HSE06@PBE gives CsCl-type CsAu in Pm-3m a calculated smallest valence-to-conduction band gap at the same k-point of 1.792 eV. HSE06@PBE gives yttrium fluoride (YF₃) in Fm3̄m, no. 225 (same cell size and shape as BiF₃) a calculated smallest valence-to-conduction band gap at the same k-point of 8.114 eV. rVV10 predicts that TiPBr in P-6m2 (remark: doubtful: the gap is so narrow that the bands may be crossed or inverted) has a calculated smallest valence-to-conduction band gap at the same k-point of 0.212 eV. DFT-PBE gives cadmium zinc oxide (CdZnO₂) in Cm, no. 8 ((001) in-plane biaxial strain of +1.5%, no out-of-plane cell relaxation) (remark: doubtful: the gap is so narrow that the bands may be crossed or inverted) a calculated smallest valence-to-conduction band gap at the same k-point of 0.079 eV. HSE06@PBE predicts that an isolated sheet of AsP has a calculated smallest valence-to-conduction band gap at the same k-point of 1.337 eV. DFT-r2SCAN gives PbMgSSe in Pmm2, no. 25 (same cell size and shape as PbCdSSe) a calculated smallest valence-to-conduction band gap at the same k-point of 2.093 eV. DFT-PBEsol gives barium titanium tin oxide (Ba₂TiSnO₆) in P4/mmm, no. 123 (biaxial ε∥ = -3%, (110) plane) a calculated smallest valence-to-conduction band gap at the same k-point of 1.946 eV. PBE0 gives an isolated sheet of Ga₆Te₃Se₂S a calculated smallest valence-to-conduction band gap at the same k-point of 2.487 eV. HSE06@PBE predicts that CsNaMgSe2 in P-4m2 has a calculated smallest valence-to-conduction band gap at the same k-point of 2.572 eV. DFT (LDA) gives cubic SrZrO3 in Pm-3m a calculated smallest valence-to-conduction band gap at the same k-point of 3.491 eV. DFT-HSE06 gives gallium scandium nitride (GaScN₂) in P4̄m2, no. 115 a calculated smallest valence-to-conduction band gap at the same k-point of 4.081 eV. DFT-r2SCAN predicts that scandium indium nitride (Sc₃InN₄) in Pmmm, no. 47 (sheared by +3% between the [100] and [010] axes) has a calculated smallest valence-to-conduction band gap at the same k-point of 1.037 eV. DFT (LDA) gives lanthanum oxide (La₂O₃) in P3̄m1, no. 164 (biaxial ε∥ = -1.2%, (101̄0) plane) a calculated smallest valence-to-conduction band gap at the same k-point of 3.809 eV. Experiment gives La2O3 (C-form, Ia-3) an optical gap of 5.6 eV (film, onset of strong absorption, UV absorption edge). PBE0@PBE predicts that RbNaLi2O2 in Pmn21 (+2.4% uniaxial strain along [001]) has a calculated smallest valence-to-conduction band gap at the same k-point of 3.770 eV. DFT-PBEsol gives TiSiO₄ in Cmmm, no. 65 a calculated smallest valence-to-conduction band gap at the same k-point of 1.046 eV. DFT-HSE06 predicts that NaInBr4 in P3m1 has a calculated smallest valence-to-conduction band gap at the same k-point of 0.481 eV.